Calculated properties

UO2Cl2 [Pnma], Cl vacancy, in equilibrium with the phases into which the crystal would decompose
functional: r2SCAN with HSE06 band edges
remark: further charges may be stable
formation energy with Fermi level at valence band top (charge +1): -1.27 eV
formation energy with Fermi level at valence band top (charge 0): 1.19 eV

In6MoO12 [R-3], interstitial O, in the growth that favours it most
functional: r2SCAN with HSE06 band edges
formation energy with Fermi level at valence band top (charge -2): 7.07 eV

SrAg<sub>2</sub>SiS<sub>4</sub> [I222, No. 23], H interstitial (H<sub>i</sub>), in the growth environment that most promotes this defect
functional: r2SCAN with HSE06 band edges
formation energy with Fermi level at valence band top (charge +1): 1.53 eV
formation energy with Fermi level at valence band top (charge 0): 2.15 eV
formation energy with Fermi level at valence band top (charge -1): 2.37 eV

beta-As<sub>2</sub>Te<sub>3</sub> (01-111) surface, Te termination above As
functional: r2SCAN+rVV10
tensile surface stress averaged over directions: 0.2 N/m

ScAlCO [P6<sub>3</sub>mc, No. 186], antisite Al on the Sc sublattice (AlSc), in the growth environment that most promotes this defect
functional: r2SCAN with HSE06 band edges
formation energy with Fermi level in mid gap: 0.64 eV

beta-Ga<sub>2</sub>O<sub>3</sub> [C2/m, No. 12], substitutional Ge on the Ga site (GeGa)
functional: HSE06
net spin moment (charge +1): 0 μB

InSb-I, native Sb interstitial (Sb<sub>i</sub>)
functional: r2SCAN+rVV10 with HSE06 band edges
transition level above valence band (+1/0): 0.19 eV
transition level below conduction band (+1/0): 0.18 eV

Ag<sub>2</sub>SeO<sub>3</sub> [P2<sub>1</sub>/c, No. 14], substitutional Cd on the Ag site (CdAg), 4e site (0.23, 0.08, 0.13)
functional: r2SCAN with HSE06 band edges
zero phonon line (hole capture at charge -1): 2.48 eV
relaxation energy (hole capture at charge -1): 0.72 eV
mean phonon energy (hole capture at charge -1): 28 meV
classical barrier to nonradiative capture (hole capture at charge -1): 1.07 eV
emission peak if radiative (hole capture at charge -1): 1.76 eV
emission width at 300 K (hole capture at charge -1): 0.48 eV

zinc blende GaSb, migration of the Hf interstitial, singly positive, unpaired electrons: 3
functional: r2SCAN
remark: If the spin changes on the way, to 1 unpaired electrons, the barrier in r2SCAN could be as low as 1.19 eV
migration barrier (in all three dimensions): 1.57 eV

ZnPtF<sub>6</sub> [R-3, No. 148], substitutional In on the Zn site (InZn)
functional: r2SCAN with HSE06 band edges
remark: further charges may be stable
transition level above valence band (+1/0): 2.51 eV
transition level below conduction band (+1/0): 1.85 eV

Cu<sub>2</sub>AlSe<sub>2</sub>S (110) surface [Cc, No. 9], Cu termination above S
functional: r2SCAN
work function: 5.1 eV

4H-SiC [P63mc], P on Si's site next to interstitial O
functional: HSE06
transition level above valence band (+1/-1): 2.27 eV
transition level below conduction band (+1/-1): 0.87 eV